Calculated properties

According to r²SCAN+rVV10, an inhibitor layer of pivalic acid (bound by tBuCOOH + OH* → C5H9O2* + H2O) on OH-terminated amorphous Al2O3 (7.2 OH nm⁻²) (1.11 nm² surface unit cell) (remark: this method missed its lab check on layers' densities and losses; one patch of a glass that a learned potential made; the slab has a lower form) has a saturation coverage (until sites run out or further molecules gain over 1.0 eV less than the first) of 3.6 molecules per nm².